DFT results

[HSE06 on r2SCAN geometries] amorphous indium gallium zinc oxide with an atomic ratio of In:Ga:Zn = 1:2:1, O atom (bonded to 2 In and 1 Ga; 3.08 Å from the defect) at interstitial H (charge -1; as H on metal; nearest metals Ga at 1.6 Å, Ga at 2.4 Å, Ga at 2.7 Å, Ga at 2.8 Å and Zn at 3.4 Å) (remark: such values missed their lab check; a learned potential made the glass; usually not the lowest form at this charge): quadrupole coupling C_Q of ¹⁷O = 5.88 MHz
[r2SCAN with semicore states] amorphous InGaZnO4 of low density (5.24 g/cm³), O atom (bonded to 2 In and 2 Zn at 1.94 to 2.17 Å), defect-free, quenched sample 3 (remark: such values missed their lab check; a learned potential made the glass): quadrupole coupling C_Q of ¹⁷O = 1.83 MHz
[r2SCAN+rVV10 with HSE06 band edges + a hydrogenic model with r2SCAN's band mass] tellurium-I, Sb_Te, at the chemical-potential limit giving the lowest formation energy, Δμ(Sb) = -0.33 eV, Δμ(Te) = 0 eV (elemental references) (remark: an unsure finite-size correction; not checked against measurements): formation energy with Fermi level at valence band top (charge 0) = 0.78 eV
[PBE0-D3(BJ) on r2SCAN+rVV10 geometries] amorphous As2Se3, reaction As-Se + H2O → As-OH + H-Se of one molecule with one As-Se bond, at one 2.52 Å bond picked for a low transition state, with the attacked As bonded to 3 Se, and the leaving Se to 2 As at an angle of 87° to the bond (remark: barely checked against measurements; a learned potential made the glass; probably about 0.2 eV too low, to judge by coupled cluster on molecules; includes a lasting rearrangement of the glass): transition-state energy (relative to the free gas and the empty glass) = 0.54 eV